r2SCAN+rVV10 gives a shorted capacitor of polar (Pca21) Hf0.5Zr0.5O2 (001) between Mo(110) electrodes (4 cation planes thick, ordered alloy, bcc Mo strained to fit the film, abrupt single-domain model, polarization counted from cubic fluorite, at the interface that the polarization points away from) (remark: not checked against measurements) a N_contacts/A for Hf(film)–Mo(electrode) of 12.6 per nm², a d_min(Hf_film–Mo_electrode) of 2.92 Å and a mean contact distance between the film's hafnium and the electrode's molybdenum atoms of 3.40 Å.